First-principles data

- tetragonal rutile tin dioxide, N-Zn pair (NO–ZnSn), charge 0, spin 1/2, about C1 symmetry, nucleus: Sn with 6 O at 2.02 to 2.27 Å, 3.12 Å from the atom with the most spin: r2SCAN on HSE06 geometries (remark: the isotropic part lacks core polarization) a_iso(¹¹⁹Sn) -258 MHz, anisotropic ¹¹⁹Sn hyperfine coupling constant b (A∥ = a + 2b) -16.1 MHz